Calculated properties

Crystal; Space group; Case; Method; Maximum displacement of a host atom from its unrelaxed position [Å]
rhombohedral Sn4CrSe8; R-3m, No. 166; neutral interstitial boron (B_i), supercell of 26 atoms; GGA-PBEsol; 0.963
triclinic Mo2ULi2O10; P-1, No. 2; neutral oxygen-site vacancy (V_O) (site 2 of 5), supercell of 30 atoms; r²SCAN; 0.356